Calculated properties

amorphous indium gallium zinc oxide with an atomic ratio of In:Ga:Zn = 1:3:2, H atom (of a hydroxyl; nearest O at 0.971 and 2.21 Å; its O has Ga at 2.05 Å (which has 5 O), Zn at 2.09 Å (4 O), Zn at 2.30 Å (5 O)) at interstitial H (charge -1; as a hydroxyl; nearest metals Zn at 2.4 Å, Zn at 2.5 Å, Ga at 2.5 Å, Zn at 2.8 Å and In at 3.1 Å); HSE06 on r²SCAN geometries (remark: such values missed their lab check, which had only other elements; a learned potential made the glass; metals trap two of the electrons, and in HSE06 such forms are almost never as stable as charge +1; includes a lasting rearrangement of the glass); nuclear quadrupole coupling constant C_Q of ²H: 0.284 MHz; quadrupole asymmetry parameter η: 0.04
an isolated pair of neutral Ne and Bi atoms, lowest electronic state found, relative to the separate atoms; scalar-relativistic LDA (remark: not checked against measurements; lacks spin-orbit coupling, which matters here); potential energy of interaction with the atoms 2.6 Å apart: 0.255 eV; potential energy of interaction with the atoms 2.8 Å apart: 0.099 eV; potential energy of interaction with the atoms 3 Å apart: 0.023 eV; potential energy of interaction with the atoms 3.25 Å apart: -0.015 eV; potential energy of interaction with the atoms 3.5 Å apart: -0.025 eV
amorphous indium gallium zinc oxide with an atomic ratio of In:Ga:Zn = 3:1:1, O atom (bonded to 3 In and 1 Zn; 2.80 Å from the defect) at interstitial H (charge -1; as H on metal; nearest metals In at 1.8 Å, In at 2.2 Å, Ga at 2.9 Å, In at 3.0 Å and Zn at 3.7 Å); LAK on r²SCAN geometries (remark: such values missed their lab check; a learned potential made the glass; usually not the lowest form at this charge; includes a lasting rearrangement of the glass; the sign means little, as η is near 1); C_Q (e²qQ/h) of ¹⁷O: -2.02 MHz
N dangling bond (backed by three Ga) near the interface of Al₂O₃ on GaN(0001), 1.3 Å from the Al₂O₃/N-face GaN(0001̄) interface (interface 2), on the GaN side; TASK (remark: one site in one model; the same calculation in HSE06 failed its lab check on Si and SiC); defect transition level (0/-1) above E_V of GaN: 0.95 eV
amorphous WO₃ with 4.1 × 10¹⁴ OH/cm² (model of W native oxide), dichlorobis(cyclopentadienyl)hafnium adsorbed, surface cell area 1.46 nm²; transition-state theory on r²SCAN+rVV10 (remark: not checked against measurements; one patch of a glass that a learned potential made); Arrhenius E_a for molecular desorption at 250 °C: 0.91 eV; log10 of the prefactor of molecular desorption in s⁻¹ at 250 °C: 17.9; log10 of the molecular desorption rate constant in s⁻¹ at 150 °C: 6.9; log10 of the molecular desorption rate constant in s⁻¹ at 250 °C: 9.1; log10 of the molecular desorption rate constant in s⁻¹ at 350 °C: 10.5; log10 of the molecular desorption rate constant in s⁻¹ at 450 °C: 11.4
hydroxylated monoclinic ZrO₂ (1̄11) surface with a bridging OH density of 4.5 nm⁻², reaction O-H* + Mo(NMe2)4 → O-Mo(NMe2)3* + HNMe2 (Mo(NMe2)4 = tetrakis(dimethylamido)molybdenum), 10 Pa gas pressure, 1.33 nm² cell; transition-state theory on r²SCAN+rVV10 (remark: this method missed its lab check on sticking probabilities; a lower path may exist; includes a rearrangement of the surface; its electronic state is in doubt); log10 of the site-normalized net reaction rate in s⁻¹ at 150 °C, with competing channels neglected: 3.9; log10 of the site-normalized net reaction rate in s⁻¹ at 250 °C, with competing channels neglected: 3.0; log10 of the site-normalized net reaction rate in s⁻¹ at 350 °C, with competing channels neglected: 1.6; log10 of the site-normalized net reaction rate in s⁻¹ at 450 °C, with competing channels neglected: 0.6
amorphous oxide of In and Zn in the atomic ratio 1:2, O atom (of a hydroxyl; neighbours In at 2.24 Å (which has 6 O), In at 2.26 Å (6 O), In at 2.28 Å (3 O); H at 1.005 Å; 1.0 Å from the defect) at interstitial H (charge -1; as a hydroxyl; nearest metals In at 2.6 Å, Zn at 2.7 Å, In at 2.8 Å, Zn at 2.8 Å and Zn at 2.9 Å); r2SCAN (remark: not checked against measurements; a learned potential made the glass; metals trap two of the electrons, and in HSE06 such forms are almost never as stable as charge +1; includes a lasting rearrangement of the glass; without the cell's charged background, about 0.2 eV higher per unit of positive charge; with the core hole its sign may differ); initial-state O 1s core-level binding energy shift relative to the O average in the defect-free film: 0.17 eV; initial-state oxygen 1s core-electron binding energy minus that of the same atom without the defect: 0.47 eV
gaseous Ta(tBu)F4⁻, doublet, anion of: (tert-butyl)tetrafluorotantalum; ωB97X-D3(BJ); Hirshfeld charge on Ta: 0.59 e; Hirshfeld charge q(tBu): -0.34 e; Hirshfeld partial charge on each fluorine atom: -0.32 e; integrated spin density on the Ta atom (Hirshfeld partitioning): 0.80; Hirshfeld spin population on the tert-butyl ligand: 0.08; spin population (Hirshfeld) of each fluorine atom: 0.02
amorphous oxide of In and Ga in the atomic ratio 3:1, In atom (bonded to 5 O at 2.06 to 2.21 Å), defect-free quenched configuration #2; r2SCAN (remark: such values missed their lab check, which had only other elements; a learned potential made the glass); ¹¹⁵In NQCC (C_Q): 354 MHz; quadrupole asymmetry parameter η: 0.47
otherwise H-passivated (110) surface of Si, band of the wag of SiH2 bonded to Cl and Ge (one mode per cell) at the reacting site before the step SiH2Cl* → SiH* + HCl(g) (at two bonded surface atoms (Ge-SiH2Cl and Ge-H)), 1.3 nm² surface cell; rev-vdW-DF2 (remark: not checked against measurements); out-of-plane IR intensity per cell: 100 km/mol
Ru(0001) surface with a 1/4 ML p(2×2) oxygen adlayer in hcp hollow sites, C atom (bonded to O and 2 C, and to Ru of the surface) of intact adsorbed hexafluoroacetylacetone (enol), adsorption density 0.99 nm⁻²; PBEsol ΔSCF on r²SCAN+rVV10 geometries (remark: not checked against measurements); core-level C 1s binding-energy shift (relative to C bonded to O and 2 C in gaseous Hhfac, 1.23, 1.43 and 1.54 Å from its heavy neighbours, after adding the adsorbate-free surface's work function): -3.48 eV
single Na atom on freestanding 1H-NbS₂ monolayer with an S divacancy formed by removing the top and bottom S atoms of one column, adsorbed state, relaxed; rev-vdW-DF2 (remark: the same calculation in r2SCAN+rVV10 missed its lab check); atom-to-midplane distance of the sheet: 3.06 Å
the aqueous cleavage of the Si-N bond of SiF3-N(SiH3)2 (a cluster model of silicon nitride) by two HF, 3 further explicit waters, etchant at 1 mol/L, its parts already together, associative path; LC-ωPBE-D3(BJ)/SMD//B3LYP-D4 (remark: this method missed its lab check); Int3 adduct free energy vs. free reactants (25 °C): -22.5 kJ/mol; Gibbs energy of the fourth transition state relative to the separated reactants (Si-N breaks and 2 H transfers, 25 °C): 5.3 kJ/mol; free energy of the product complex with respect to the isolated reactants at 25 °C: -52.6 kJ/mol
carborundum (SiC) [No. 186], 4H polytype, [101̄1] uniaxial tension, all other stress components zero; r2SCAN; ΔV/V_0 at 15% tensile strain: 10.8 %; ΔV/V_0 at 17.5% tensile strain: 12.6 %; ΔV/V_0 at 19.1% tensile strain: 13.9 %; ΔV/V_0 at 20% tensile strain: 14.6 %
1L-PtSe₂ on polar 1L-Ga₂Se₃ (α-In₂Se₃ type), (1×1)/(1×1) heterostructure, polar layer lattice-matched by strain and polarized away from the PtSe₂ on its six-coordinate side; optB86b-vdW (remark: not checked against measurements); PtSe₂ VBM with respect to the vacuum level below the polar layer: -4.425 eV; conduction band offset of PtSe₂ relative to the polar layer: 0.558 eV; PtSe₂ CB edge vs. vacuum below the polar layer: -3.251 eV
beta-Si3N4 [P63/m], interstitial Fe, charge -2, spin 1, about Cs symmetry; r²SCAN on HSE06 geometries; integrated spin density summed over all Fe sites: 2.26 electrons; integrated spin density summed over all N sites: -0.01 electrons; integrated spin density summed over all Si sites: -0.25 electrons